Computed values

Crystal & Space group & Theory & Result \\
\hline
AgGeTeSe & P4mm & r²SCAN+rVV10 & ε$_1$ at 633 nm 7.8; Im(ε) at 633 nm 5.7 \\
TiPd$_3$Be$_2$ & P4/mmm & DFT-r2SCAN & 3d-projected local density of states at the Fermi level per eV per titanium atom 0.84; 4d-projected local density of states at the Fermi level per eV per palladium atom 0.14 \\
MgCuGe & I4/mmm & DFT-r2SCAN & volume-normalized absorption cross section of a small nanosphere in water (400–700 nm) 21 μm²/μm³; volume-normalized absorption cross section of a small nanosphere in water (700–1350 nm) 5.3 μm²/μm³ \\
MgTiAgAu & F-43m & DFT-r2SCAN & absorptive part of the interband relative permittivity at 0.5 eV 61; absorptive part of the interband relative permittivity at 0.75 eV 54; absorptive part of the interband relative permittivity at 1 eV 37; absorptive part of the interband relative permittivity at 1.25 eV 25; absorptive part of the interband relative permittivity at 1.5 eV 19; absorptive part of the interband relative permittivity at 2 eV 14 \\
ScTaAl$_2$ & Pmmm & DFT-r2SCAN & absorptive part of the interband relative permittivity at 0.5 eV 48; absorptive part of the interband relative permittivity at 0.75 eV 38; absorptive part of the interband relative permittivity at 1 eV 32; absorptive part of the interband relative permittivity at 1.25 eV 28; absorptive part of the interband relative permittivity at 1.5 eV 22; absorptive part of the interband relative permittivity at 2 eV 17 \\
Co$_2$N (dicobalt nitride) & Pnnm & DFT-r2SCAN & 3d-projected local density of states at the Fermi level per eV per cobalt atom 0.39; 2p-projected local density of states at the Fermi level per eV per nitrogen atom 0.081 \\
Ca$_3$Pd$_2$Ag$_2$ & Cmmm & DFT-r2SCAN & volume-normalized absorption cross section of a small nanosphere in water (400–700 nm) 34 μm²/μm³; volume-normalized absorption cross section of a small nanosphere in water (700–1350 nm) 7.6 μm²/μm³ \\
C$_{14}$H$_{14}$S$_2$ & P2$_1$/c & r²SCAN+rVV10 & density-of-states mass of conduction electrons 3.0 mₑ; electron effective density of states (Nc) at room temperature 1.3e+20 per cm³; energy difference between the first and second conduction bands 0.00 eV; effective hole mass 3.4 mₑ; hole density-of-states effective mass 5.1 mₑ; effective DOS N$_v$ (T = 300 K) 2.8e+20 per cm³ \\
Au$_8$Zn$_2$Al & C2/m & DFT-r2SCAN & Au 5d electron count per atom (filled states) 9.7; occupied Au 5d band centre relative to E$_F$ -4.78 eV; Zn 3d electron count per atom (filled states) 10; occupied Zn 3d band centre relative to E$_F$ -7.73 eV; Al 3p electron count per atom (filled states) 2.6; occupied Al 3p band centre relative to E$_F$ -4.44 eV \\
NH4Ge3O4(BO4) & P-1 & DFT-r2SCAN & hole effective mass at 7° from the normal to the ab plane 13 mₑ; effective mass of holes at an angle of 6° to [110] 31 mₑ \\
SrRhGa & Pnma & DFT-r2SCAN & 4d-projected local density of states at the Fermi level per eV per strontium atom 0.31; 4d-projected local density of states at the Fermi level per eV per rhodium atom 0.38; 4s-projected local density of states at the Fermi level per eV per gallium atom 0.047; 4p-projected local density of states at the Fermi level per eV per gallium atom 0.41 \\
Zr$_3$TaMn$_8$ & Cm & DFT-r2SCAN & volume per atom 16.0 Å³ per atom \\
LaAg2Al5 & Immm & DFT-r2SCAN & Ag–Al nearest-neighbor distance 2.54 Å; La–Ag nearest-neighbor distance 3.29 Å \\
MgIrIn$_2$ & Cmcm & DFT-r2SCAN & plasma energy ħω_p 4.84 eV; v$_F$,rms 7.11 ×10⁵ m/s; ρ$_{0λ}$ product 15.7 ×10⁻¹⁶ Ω m²; smallest principal plasma frequency 2.92 eV; maximum plasma energy ħω_p 6.11 eV; ρλ along the most favorable axis 10.0 ×10⁻¹⁶ Ω m² \\
AgCuIn2Te4 & I-4 & r²SCAN+rVV10 & m$_e$* in the ab plane 0.064 mₑ; effective electron mass in the c direction 0.070 mₑ \\
FrRbSeO$_3$ & P-3m1 & DFT-r2SCAN & Rb 4p electron count per atom (filled states) 6.0; occupied Rb 4p band center relative to the valence band maximum -9.42 eV; Se 4p electron count per atom (filled states) 2.2; occupied Se 4p band center relative to the valence band maximum -4.42 eV; O 2p electron count per atom (filled states) 5.0; occupied O 2p band center relative to the valence band maximum -2.02 eV \\
Sc$_2$Co$_{21}$B$_6$ & Fm-3m & DFT-r2SCAN & formation enthalpy -0.19 eV atom⁻¹ \\
FeCoB & Pmma & DFT-r2SCAN & modulus of rigidity 154 GPa; Young's modulus 383 GPa; Poisson coefficient 0.25; crystallographic density D$_x$ 7.68 g/cc; K 250 GPa; A^U 0.33 \\
Y$_6$RhAl$_2$ & P-62m & DFT-r2SCAN & density of states at the Fermi level 0.95 per eV per atom \\
Ba$_2$Au$_3$ZnGe$_4$ & P-4m2 & DFT-r2SCAN & reflectivity (450 nm) 48 %; reflectivity (550 nm) 46 %; reflectivity (633 nm) 49 %; reflectivity (650 nm) 51 % \\
LaO(NO$_3$) (lanthanum oxynitrate) & Pcca & r²SCAN+rVV10 shifted to the HSE06 gap & zero-frequency electronic refractive index 1.87; ε$_{inf}$ 3.49; index of refraction at 589 nm 1.90; static electronic birefringence 0.126; birefringence at 589 nm 0.139; Abbe number 36 \\
Hf$_4$Fe$_3$Pd & Pmmm & DFT-r2SCAN & MFA critical temperature T$_c$ 603 K; Θ$_{CW}$ 591 K \\
Zr2Ni4InGa & P-3m1 & DFT-r2SCAN & volume per atom 15.2 Å³ per atom \\
La$_5$Ni$_2$Cu$_5$ & C2/m & DFT-r2SCAN & energy width ΔE of the hyperbolic window 0.00 eV; mean interband ε″ (800–2500 nm) 46 \\
C$_{10}$H$_{12}$O$_3$N$_2$ & P1 & r²SCAN+rVV10 shifted to the HSE06 gap & lowest photon energy with direct absorption coefficient α$_{dir}$ ≥ 1 μm⁻¹ 6.29 eV; theoretical energy difference ΔE (absorption onset minus band gap) 0.16 eV; lowest photon energy with direct absorption coefficient α$_{dir}$ ≥ 10 μm⁻¹ 6.59 eV; optical absorption coefficient for vertical transitions at a wavelength of 589 nm 0.00 per μm; ideal solar conversion efficiency of a 0.5 micron thick PV cell without phonon-assisted absorption 0.0 % \\
C11H8CdClN3S & P-1 & r²SCAN+rVV10 & conduction-band effective mass 8.00 mₑ \\
CaPd$_3$B & Cmcm & DFT-r2SCAN & 3d-projected local density of states at the Fermi level per eV per calcium atom 0.16; 4d-projected local density of states at the Fermi level per eV per palladium atom 0.31; 2p-projected local density of states at the Fermi level per eV per boron atom 0.66 \\
La4Ni3Bi8 & P-4m2 & r²SCAN+rVV10 & position of the reflectivity dip 490 nm; minimum reflectance of the dip 40 % \\
RbCeAlS$_4$ & P2$_1$/m & r²SCAN+rVV10 & electron effective mass along the a axis 20 mₑ; effective electron mass in the b direction 38 mₑ \\
TiNbMoAl & P4mm & DFT-r2SCAN & absorptive part of the interband relative permittivity at 3 eV 21; absorptive part of the interband relative permittivity at 5 eV 11 \\
Nb$_2$Ru$_6$B & Fm-3m & DFT-r2SCAN & elastic stiffness C11 435 GPa; elastic stiffness C12 217 GPa; elastic stiffness C44 170 GPa \\
Sc$_5$ZrRh$_6$ & Cmmm & DFT-r2SCAN & average QTAIM atomic volume of Sc 10.1 Å3; average QTAIM atomic volume of Zr 13.1 Å3; average QTAIM atomic volume of Rh 22.9 Å3 \\